Calculated properties

formula & case & method & remark & result \\
\hline
gas-phase ligand-exchange reaction WOF4 + BH3 → WH(O)F3 + BH2F & - & ωB97M-V//ωB97X-D3(BJ) & not checked against measurements & reaction enthalpy at 298 K -18.7 kJ/mol; Gibbs energy of reaction at 100 °C and 1 bar -29.8 kJ/mol; Gibbs energy of reaction at 200 °C and 1 bar -32.6 kJ/mol; Gibbs energy of reaction at 300 °C and 1 bar -35.4 kJ/mol; Gibbs energy of reaction at 400 °C and 1 bar -38.1 kJ/mol \\
an extra Ge atom in hydrogenated amorphous silicon carbonitride (SiCN:H) with 39% H & mean over cells' lowest sites & PBEsol on r²SCAN geometries & not checked against measurements; the glass is a bond-switching model & transition level above valence band (+2/0) 0.61 eV \\
gas-phase Ga(CH3)3 + Al(CH3)2Cl ligand-exchange product complex before dissociation into Ga(CH3)2Cl and Al(CH3)3 & S = 0 & r²SCAN-D4//ωB97X-D3(BJ) & not checked against measurements & enthalpy at 298 K relative to the separated reactants -76.9 kJ/mol \\
WOF4* + H* -> WOF3* + HF* step on the Si-terminated tetragonal WSi2(112) slab & - & rev-vdW-DF2 & this method puts whole depositions too far uphill & reaction energy (each species adsorbed separately) -0.32 eV \\
Cl⁻ production by DEA to gas-phase TaOCl2 with TaOCl as the neutral fragment & - & B2GP-PLYP-D3(BJ)//ωB97X-D3(BJ) & not checked against measurements; a ground state's spin is unsure; lacks the spin-orbit correction & thermochemical threshold energy at 0 K 1.86 eV \\
α-Ga2O3 & Sb at the Ga position (Sb_Ga), neutral defect, directionally averaged & r²SCAN + T-matrix and Boltzmann transport & this method missed its lab check & lattice thermal conductivity at 300 K (1e17 defects/cm³) 16.3 W/(m K); lattice thermal conductivity at 300 K (1e18 defects/cm³) 16.3 W/(m K); lattice thermal conductivity at 300 K (1e19 defects/cm³) 16.0 W/(m K); lattice thermal conductivity at 300 K (1e20 defects/cm³) 14.0 W/(m K); lattice thermal conductivity at 300 K (1e21 defects/cm³) 8.71 W/(m K) \\
diamond cubic Si & Re interstitial defect (Re_i), -1 charge state, spin-1, nearly tetrahedral (T_d) & DD-PBE0 on HSE06 geometries & sensitive to the k-mesh & net spin on all the Re atoms 0.45 electrons; net spin on all the Si atoms 1.55 electrons \\
a-InGaZnO (In:Ga:Zn = 1:2:1) & In atom (with a share of the trapped electrons; neighbours O at 2.17, 2.22, 2.35 and 2.37 Å; nearest metal Ga at 2.65 Å; 4.55 Å from the defect) at interstitial H (charge -1; as a hydroxyl; nearest metals Ga at 2.3 Å, Zn at 2.3 Å, In at 2.6 Å, Ga at 2.8 Å and Ga at 3.0 Å) & r2SCAN & a learned potential made the glass; it may ionize in a larger cell; metals trap two of the electrons, and in HSE06 such forms are almost never as stable as charge +1 & gain of s electrons in the atom's sphere (relative to the same atom without the defect) 0.27 \\
dehydrated amorphous SiO2 with strained, exposed Si sites and 1.4 free OH/nm² & O atom (in C5H9O2; bonded to C; accepting an H bond from O) of reacted tBuCOOH (split into C5H9O2 (on Si) and H (on O)), adsorption density 0.69 nm⁻² & HSE06 ΔSCF on r²SCAN+rVV10 geometries & not checked against measurements; one small patch, and a learned potential made the glass; the surface is metastable, as it has a lower form; other products may be lower & core-level O 1s binding-energy shift (relative to O bonded to C in gaseous tBuCOOH) 0.19 eV \\
non-crystalline InGaZnO4 & In atom (bonded to 5 O; to 6 O without the defect; 2.51 Å from the defect) at an O vacancy (charge +2; the missing O was bonded to 3 In and 1 Zn; nearest metals In at 2.2 Å, In at 2.4 Å, Zn at 2.5 Å, In at 2.5 Å and Zn at 3.1 Å) & LAK on r²SCAN geometries & such values missed their lab check, which had only other elements; a learned potential made the glass & quadrupole coupling C_Q of ¹¹⁵In 257 MHz \\
gaseous AlCl(NCO) & name: chloro(isocyanato)aluminium & r²SCAN-D4//ωB97X-D3(BJ) & not checked against measurements & vertical ionization energy 8.80 eV; adiabatic ionization energy 7.85 eV; vertical electron affinity 1.59 eV; adiabatic electron affinity 2.10 eV; anion vertical detachment energy 2.64 eV \\
O_i near the a-HfO2/a-SiO2 interface & 1.8 Å into the amorphous HfO2 from interface 2, bonded to 4 Hf at charge +2, bonded to 2 Hf + 1 Si at charge -2 & HSE06 & one site in one model; includes a wider rearrangement of the stack; the defect moves or rebonds away from this site; not converged with the cell's size; this method missed its lab check & transition level above valence band of amorphous HfO2 (+2/0) 1.31 eV; transition level below conduction band of amorphous HfO2 (+2/0) 4.24 eV; transition level above valence band of amorphous SiO2 (+2/0) 1.81 eV; transition level below conduction band of amorphous SiO2 (+2/0) 5.67 eV \\
gaseous Rh(NH2)(chd) & name: amido(1,3-cyclohexadiene)rhodium & ωB97X-D3(BJ) & - & Rh-N distance 1.910 Å; shortest Rh-C distance (center to ligand) 2.050 Å; longest Rh-C distance (center to ligand) 2.120 Å; N-Rh-chd angle 156 degrees \\
gas-phase dissociative electron attachment e⁻ + TiCpBr → TiBr + Cp⁻ & - & ωB97M-V//ωB97X-D3(BJ) & not checked against measurements & thermochemical threshold energy at 0 K 2.84 eV \\
La substituting for Hf at the 180° domain wall on (010) in ferroelectric orthorhombic (Pca2_1) Hf0.5Zr0.5O2 & with the tetragonal pattern kept and the polar layers in register, cations ordered in planes that alternate along c, at +1% biaxial strain across the polar axis, charge -1, defect at (0, 0, 0) of the non-polar parent's cell, one defect per 53 Å² of wall, wall moving with oxygen staying in its cation tetrahedron & LDA on r²SCAN+rVV10 geometries & not checked against measurements; uncorrected for its images' field, which can attract the wall & barrier for the wall to step through the defect (easier direction) 0.013 eV; barrier for the wall to step through the defect (harder direction) 0.354 eV; highest overall climb for the wall to pass the defect (easier direction) 0.331 eV; highest overall climb for the wall to pass the defect (harder direction) 0.486 eV \\
layered hexagonal (held flat) AlN with compensating vacancies on 2.08% of the cation sites and compensating vacancies on 2.08% of the N sites & fully relaxed Al47N47 supercell & r²SCAN+rVV10 & - & volume per cation site 19.46 Å³; c/a ratio 1.253 \\